Computed values

Compound	Space group	Method	Density [g/cm³]	Fermi-level density of states [per eV per atom]
Ga4ThCa	P6/mmm	PBEsol	6.97	0.35